Computed values

Experiment gives Y2O3 (Ia-3) a formation enthalpy of -3.953 eV/atom (298 K).
Q: What does HSE06 give for monoclinic Y₂O₃?
A: The energy of formation is -3.67 eV/atom.

Task: estimate the r²SCAN+U result for triclinic K₂CoCr₄O₁₄·2H₂O [P1̄, No. 2].
Answer: volume 13.4 Å³/atom

Q: What does r²SCAN+rVV10 give for monoclinic Na₃AlTe₃ (sodium aluminum telluride) [C2/m, No. 12]?
A: The net moment is 0.00 μB/atom.

Q: What does r²SCAN+U give for triclinic Mn₃₅Sb₂O₄₀ [P1̄, No. 2]?
A: The largest atomic moment is 4.21 μB, the magnetisation is 0.20 T and the lead of parallel spins over the best other order is -72 meV per magnetic atom.